Computed values

| Formula | Case | Theory | Remark | Change in the cell's dipole moment on adsorption (positive if its positive end points outward) [e Å] | Work function change ΔΦ on adsorption [eV] | ΔE_ZPE of adsorption [eV] | ΔS_ads^harm at 250 °C, 1 bar [J/(mol K)] |
|---|---|---|---|---|---|---|---|
| TiN(100) (clean surface) | MoOCl4 adsorbed, 1.16 nm² periodic slab model | r2SCAN+rVV10 | the adsorbed molecule has a nearly broken bond | -1.61 | 2.46 | 0.03 | -203 |